Simulation summary

When Cr at a Σ = 5 (001) twist boundary in bcc Mo (solute at its minimum-energy site, area per solute 0.99 nm²) is calculated with r2SCAN meta-GGA, the shortest Cr-Mo distance from the solute is 2.46 angstrom, the Bader charge on the Cr solute atom is 0.21 e, the magnetic moment of the Cr solute (Hirshfeld) is 1.44 Bohr magnetons and the site volume of the Cr solute from Voronoi tessellation is 15.0 Å3.